Within SCAN+rVV10, a Ge-for-Ga substitution (GeGa) in Ga3Ru2La [P6/mmm] (1 in 18) (remark: doubtful: it includes the strain energy of another functional's geometry) is found to have a substitution energy E_sub of 0.05 eV.

Within DFT-r2SCAN, a neutral Al-on-Co antisite (AlCo) in AlCo2Ge [Fm-3m] (32-atom cell) is found to have an average outward displacement of the defect's nearest neighbors of 0.095 Å and a maximum host-atom displacement Δr_max of 0.099 Å.

A Si-for-As substitution (SiAs) in Y5As3 [P-31m] (1 in 18) was studied in PET-OMAD-S (machine-learned potential), where its substitution energy E_sub equals 1.05 eV.

Within DFT-PBEsol, the (010) surface of Mo6Ag [Fmmm] (11.0 Å film) is found to have a calculated VBM–CBM gap of 0.00 eV.